Computed values

Sb4SSeTe4 (Cm) by r2SCAN+D3(BJ) → volume per atom 30.1 A^3/atom
TiNi2ZnAl4 (I4/mmm), Sc substituting for Ti, 1 in 4 by LDA (remark: doubtful: it includes the strain energy of another functional's geometry) → substitution energy E_sub 0.15 eV